First-principles data

tetragonal BaSrZn$_2$F$_8$ (I$\bar{4}$) | r2SCAN | splitting of the top two valence bands 0.26 eV
rhombohedral NaCaCl$_3$ (R$\bar{3}$) | r²SCAN+rVV10 | splitting of the top two valence bands 0.01 eV